Within HISS, gallium vanadate [I4_1/a] (remark: without LO-TO splitting) is found to have a top optical phonon of 929 cm⁻¹. Within r²SCAN, AlAgSeS [P3m1] (remark: without LO-TO splitting) is found to have a top optical phonon of 445 cm⁻¹. Within LDA, InB3N4 [P-43m] (remark: without LO-TO splitting) is found to have a top optical phonon of 1018 cm⁻¹. ordered Ba0.5Ca0.5S [R-3m] ((0001) in-plane biaxial strain of +1.6%) was studied in HSE06 (remark: without LO-TO splitting), where its top optical phonon equals 241 cm⁻¹. LaNiPtGa [R3m] was studied in r²SCAN (remark: without LO-TO splitting), where its top optical phonon equals 224 cm⁻¹. Within PBEsol, molybdenum triboride [R-3m] (remark: without LO-TO splitting) is found to have a top optical phonon of 970 cm⁻¹. Within MACE-MPA-0 (machine-learned potential), germanium diphosphide [Pa-3] (at a pressure of 16 GPa) (remark: without LO-TO splitting) is found to have a top optical phonon of 519 cm⁻¹. Within rVV10, ZrTi2Se6 [R-3] (biaxially strained by +4.5% in the (0001) plane, cell otherwise fixed) (remark: without LO-TO splitting) is found to have a top optical phonon of 229 cm⁻¹.